Computed values

r2SCAN+rVV10 with PBEsol's Born charges and ε∞ predicts that a (001)-oriented rock-salt MgO/CaO superlattice (1 and 1 cation planes in turn, stress-free, space group P4/mmm, pseudocubic axes a ≤ b, single domain at 0 K and fixed strain) (remark: not checked against measurements; r2SCAN+rVV10 misses the rise in permittivity seen in real (Be,Mg)O films) has an orientationally averaged static dielectric constant of 41.6, an out-of-plane ε$_{s}$ of 51.3, a static dielectric constant along a of 36.8, a static κ along the b axis of 36.8 and a static permittivity ε$_{c}$ of 51.3.